Relaxed structures from a DFT study of an In vacancy near the interface of pseudomorphic In0.5Ga0.5As on InP(001)

They can include metastable forms and reference structures, such as a clean host or a free molecule. Learned potentials proposed many of the starting structures, and made any amorphous part.

A periodic cell (As112Ga48In143P80, charge -3), relaxed in HSE06:
383
Lattice="11.8138 11.8138 0 -11.8138 11.8138 0 0 0 35.5036" pbc="T T T"
As -1.535 1.567 0.753
As 1.535 4.339 0.752
As -7.442 7.475 0.753
As -1.535 7.474 0.752
As 4.372 7.474 0.752
As -4.373 10.248 0.752
As 1.535 10.247 0.754
As 7.442 10.247 0.752
As -7.443 13.382 0.752
As -1.536 13.381 0.754
As 4.372 13.381 0.752
As -4.373 16.155 0.752
As 1.534 16.154 0.752
As 7.442 16.153 0.753
As -1.536 19.29 0.752
As 1.534 22.061 0.753
In 0 0 2.2
Ga -2.953 2.953 2.245
Ga 2.951 2.952 2.246
In -5.907 5.907 2.198
In -0.001 5.905 2.197
In 5.906 5.907 2.199
Ga -8.861 8.861 2.245
Ga -2.954 8.861 2.243
Ga 2.954 8.859 2.245
Ga 8.862 8.863 2.246
In -5.909 11.814 2.198
In 0 11.814 2.199
In 5.908 11.815 2.198
Ga -2.955 14.769 2.245
Ga 2.953 14.768 2.243
In 0 17.723 2.198
As -1.595 4.449 3.686
As 4.309 4.451 3.685
As -4.309 7.364 3.684
As 1.598 7.359 3.684
As -7.507 10.361 3.686
As -1.597 10.357 3.686
As 4.312 10.357 3.685
As 10.216 10.36 3.688
As -10.217 13.268 3.688
As -4.313 13.271 3.685
As 1.596 13.272 3.686
As 7.506 13.268 3.685
As -1.599 16.269 3.684
As 4.308 16.265 3.684
As -4.31 19.178 3.685
As 1.594 19.179 3.686
In -5.909 8.861 5.143
In -0.002 8.853 5.145
In 0.001 14.776 5.146
In 5.908 14.767 5.143
In -0.003 2.948 5.153
Ga -2.954 5.906 5.18
Ga 2.95 5.901 5.187
In 5.912 8.864 5.15
Ga -8.865 11.81 5.191
Ga -2.956 11.814 5.18
Ga 2.955 11.814 5.18
Ga 8.864 11.818 5.191
In -5.913 14.764 5.15
Ga -2.951 17.727 5.187
Ga 2.953 17.723 5.18
In 0.002 20.681 5.153
As -4.32 4.424 6.622
As 1.586 4.416 6.632
As -1.579 7.377 6.631
As 4.324 7.387 6.624
As -10.234 10.337 6.637
As -4.326 10.335 6.626
As 1.585 10.328 6.622
As 7.498 10.332 6.632
As -7.498 13.297 6.632
As -1.586 13.3 6.622
As 4.325 13.293 6.625
As 10.233 13.292 6.637
As -4.325 16.241 6.625
As 1.578 16.251 6.631
As -1.587 19.212 6.632
As 4.319 19.205 6.622
In 0 0.001 8.148
Ga 2.929 2.93 8.133
Ga -2.955 2.955 8.114
In -5.907 5.907 8.097
In -0.007 5.879 8.124
In 5.906 5.907 8.116
Ga -8.86 8.86 8.114
Ga -2.956 8.855 8.094
Ga 2.953 8.855 8.105
Ga 8.883 8.885 8.133
In -5.922 11.807 8.116
In 0 11.814 8.099
In 5.921 11.822 8.116
Ga -2.954 14.773 8.105
Ga 2.955 14.773 8.094
In 0.006 17.75 8.125
As -1.574 4.39 9.592
As 4.312 4.423 9.564
As -4.312 7.383 9.558
As 1.594 7.372 9.563
As -7.517 10.342 9.575
As -1.591 10.333 9.558
As 4.319 10.332 9.56
As 10.225 10.344 9.609
As -10.226 13.285 9.609
As -4.32 13.297 9.561
As 1.59 13.296 9.558
As 7.516 13.287 9.575
As 4.311 16.245 9.558
As -1.595 16.256 9.563
As -4.313 19.205 9.564
As 1.573 19.238 9.592
Ga -2.956 5.885 11.021
In -0.002 8.847 11.034
In -5.921 8.854 11.025
Ga -2.962 11.811 11.03
Ga 2.961 11.818 11.029
In 0.001 14.781 11.034
In 5.92 14.774 11.024
Ga 2.955 17.744 11.021
Ga 2.933 5.874 11.056
In 5.922 8.873 11.056
Ga -8.943 11.725 11.125
Ga 8.942 11.903 11.125
In -5.923 14.755 11.056
Ga -2.934 17.755 11.056
In -0.089 2.83 11.151
In 0.087 20.799 11.151
As -4.308 4.425 12.499
As 1.58 4.385 12.495
As -1.582 7.358 12.493
As 4.321 7.367 12.489
As -4.332 10.346 12.492
As 1.587 10.341 12.49
As 7.516 10.347 12.491
As -7.517 13.281 12.491
As -1.588 13.287 12.49
As 4.331 13.283 12.492
As -4.322 16.262 12.489
As 1.581 16.271 12.493
As -1.581 19.243 12.495
As 4.307 19.203 12.499
As -10.413 10.582 12.73
As 10.412 13.046 12.73
Ga -8.941 8.957 13.843
Ga 8.94 14.672 13.842
Ga -2.959 8.849 13.926
Ga 2.958 8.849 13.944
Ga -2.959 14.779 13.944
Ga 2.958 14.779 13.926
In -5.907 5.907 13.958
In -0.001 5.855 13.977
In 5.906 5.908 13.998
Ga 8.938 8.955 14.026
In -5.942 11.814 13.977
In 0 11.814 13.976
In 5.941 11.814 13.977
Ga -8.939 14.674 14.026
In 0 17.774 13.977
As 10.404 10.552 15.173
As -10.405 13.078 15.174
As -1.596 4.353 15.413
As 4.295 4.394 15.411
As -4.309 7.399 15.422
As 1.594 7.388 15.416
As -7.533 10.316 15.416
As -1.6 10.31 15.418
As 4.318 10.314 15.417
As -4.319 13.315 15.417
As 1.6 13.318 15.418
As 7.532 13.313 15.416
As -1.595 16.241 15.416
As 4.308 16.23 15.421
As -4.296 19.235 15.411
As 1.595 19.275 15.413
In 0.092 2.831 16.78
Ga -2.935 5.872 16.828
Ga 8.943 11.725 16.755
Ga -8.943 11.903 16.755
Ga 2.934 17.756 16.828
In -0.093 20.798 16.779
Ga 2.954 5.884 16.864
In 0.001 8.847 16.899
In -5.925 8.874 16.877
In 5.922 8.857 16.911
Ga -2.961 11.818 16.853
Ga 2.961 11.811 16.853
In -5.923 14.772 16.911
In -0.002 14.782 16.899
In 5.924 14.754 16.877
Ga -2.955 17.745 16.864
As -4.37 4.516 18.335
As 1.513 4.482 18.306
As -1.539 7.28 18.335
As 4.369 7.291 18.341
As -10.283 10.437 18.291
As -4.377 10.425 18.337
As 1.533 10.425 18.339
As 7.461 10.439 18.321
As -7.462 13.189 18.321
As -1.534 13.204 18.339
As 4.376 13.203 18.337
As 10.282 13.191 18.291
As -4.37 16.337 18.341
As 1.538 16.348 18.334
As -1.514 19.146 18.306
As 4.369 19.113 18.335
In 0 0.001 19.888
In -2.93 2.929 19.851
In 2.953 2.953 19.869
In -5.907 5.907 19.92
In 0.007 5.881 19.911
In 5.906 5.907 19.937
In -8.884 8.886 19.851
In -2.954 8.856 19.879
In 2.955 8.856 19.891
In 8.86 8.861 19.869
In -5.922 11.823 19.919
In 0 11.814 19.934
In 5.922 11.806 19.919
In -2.956 14.772 19.891
In 2.953 14.773 19.879
In -0.008 17.748 19.911
P 1.467 1.494 21.381
P -1.474 4.401 21.385
P -4.438 7.403 21.392
P 1.465 7.394 21.388
P 7.381 7.407 21.394
P -7.384 10.315 21.385
P -1.472 10.314 21.394
P 4.438 10.319 21.392
P -4.439 13.309 21.393
P 1.472 13.315 21.394
P 7.383 13.313 21.385
P -7.382 16.221 21.394
P -1.466 16.234 21.388
P 4.437 16.225 21.392
P 1.473 19.227 21.385
P -1.468 22.134 21.382
In -2.951 5.901 22.833
In 2.952 5.905 22.841
In -8.865 11.817 22.83
In -2.956 11.814 22.841
In 2.955 11.815 22.841
In 8.864 11.811 22.83
In -2.953 17.724 22.841
In 2.95 17.728 22.833
In 0.002 2.948 22.867
In -5.913 8.864 22.871
In 0.001 8.854 22.875
In 5.908 8.861 22.877
In -5.909 14.767 22.878
In -0.001 14.775 22.875
In 5.912 14.765 22.87
In -0.003 20.68 22.867
P -4.425 4.437 24.342
P 1.479 4.435 24.342
P -1.484 7.374 24.342
P 4.424 7.378 24.344
P -10.332 10.345 24.34
P -4.427 10.343 24.343
P 1.481 10.343 24.341
P 7.39 10.347 24.342
P -7.391 13.282 24.342
P -1.481 13.286 24.341
P 4.427 13.286 24.343
P 10.331 13.283 24.34
P -4.424 16.251 24.344
P 1.484 16.255 24.342
P -1.48 19.193 24.342
P 4.424 19.191 24.342
In 0 0 25.808
In -2.953 2.952 25.807
In 2.952 2.953 25.809
In -5.907 5.907 25.808
In -0.001 5.905 25.81
In 5.906 5.907 25.811
In -8.862 8.862 25.808
In -2.955 8.859 25.809
In 2.953 8.861 25.811
In 8.861 8.862 25.809
In -5.909 11.814 25.81
In 0 11.814 25.809
In 5.908 11.814 25.81
In -2.954 14.768 25.811
In 2.954 14.769 25.809
In 0 17.723 25.81
P 1.475 1.477 27.293
P -1.477 4.43 27.293
P 4.431 4.43 27.293
P -4.432 7.383 27.293
P 1.474 7.383 27.293
P 7.382 7.385 27.293
P -7.383 10.337 27.293
P -1.476 10.337 27.291
P 4.431 10.338 27.293
P 10.338 10.338 27.293
P -4.432 13.29 27.293
P 1.476 13.291 27.291
P 7.382 13.291 27.293
P -1.475 16.245 27.293
P 4.432 16.245 27.293
P 1.476 19.199 27.293
In 0 2.953 28.763
In -2.954 5.907 28.764
In 2.953 5.907 28.764
In -5.907 8.861 28.764
In -0.001 8.861 28.763
In 5.906 8.861 28.764
In -8.861 11.814 28.764
In -2.954 11.814 28.764
In 2.953 11.815 28.764
In 8.86 11.814 28.764
In -5.907 14.768 28.764
In 0 14.768 28.763
In 5.907 14.768 28.764
In -2.954 17.721 28.764
In 2.953 17.721 28.764
In 0 20.675 28.763
P -1.482 1.484 30.243
P -4.426 4.424 30.244
P 1.481 4.423 30.243
P -7.389 7.391 30.243
P -1.482 7.391 30.243
P 4.424 7.391 30.243
P -10.332 10.33 30.243
P -4.425 10.33 30.243
P 1.481 10.331 30.243
P 7.388 10.331 30.243
P -7.389 13.298 30.243
P -1.482 13.298 30.243
P 4.424 13.298 30.243
P -4.425 16.237 30.243
P 1.482 16.237 30.243
P -1.482 19.205 30.243
In 0 0 31.7
In -2.954 2.954 31.737
In 2.953 2.954 31.736
In -5.907 5.907 31.701
In 0 5.907 31.7
In 5.907 5.907 31.7
In -8.861 8.861 31.736
In -2.954 8.861 31.737
In 2.953 8.861 31.736
In 8.86 8.861 31.736
In -5.907 11.814 31.7
In 0 11.814 31.7
In 5.906 11.814 31.7
In -2.954 14.768 31.736
In 2.953 14.768 31.737
In 0 17.721 31.7
P -1.471 4.451 33.195
P 4.436 4.451 33.195
P -4.436 7.363 33.196
P 1.47 7.363 33.196
P -7.378 10.358 33.195
P -1.471 10.359 33.196
P 4.436 10.358 33.195
P 10.342 10.359 33.195
P -10.343 13.27 33.195
P -4.436 13.27 33.195
P 1.47 13.27 33.196
P 7.377 13.27 33.195
P -1.471 16.265 33.196
P 4.436 16.265 33.196
P -4.437 19.177 33.195
P 1.47 19.177 33.195
In -0.001 2.953 34.654
In -2.954 5.907 34.7
In 2.953 5.907 34.7
In -5.908 8.861 34.654
In 0 8.861 34.655
In 5.907 8.861 34.654
In -8.861 11.814 34.7
In -2.954 11.815 34.7
In 2.953 11.814 34.7
In 8.861 11.815 34.7
In -5.908 14.768 34.654
In -0.001 14.768 34.655
In 5.907 14.768 34.654
In -2.954 17.722 34.7
In 2.953 17.722 34.7
In 0 20.675 34.654
